Simulation summary

Ti₂Mo(001) surface (space group I4/mmm, No. 139), 9.4 Å film by GGA-PBEsol -> density of electronic states g(E) within roughly 0.2 eV on either side of the Fermi level 1.433 states/eV per atom